Simulation summary

## V_O in a-In-Ga-Zn-O (In:Ga:Zn = 2:1:1)
HSE06 + transition-state theory with r²SCAN prefactors results
remark: a learned potential made the glass; not checked against measurements
SD over samples of the activation energy for defect diffusion (charge +2, 100–400 °C): 0.21 eV

## a-Ga-Zn-O (Ga:Zn = 1:2) containing an H_i defect
DD-PBE0 + transition-state theory with r²SCAN prefactors results
remark: a learned potential made the glass; the activation energy is too high, to judge by measurements
SD over samples of the activation energy for defect diffusion (charge +1, 100–400 °C): 0.11 eV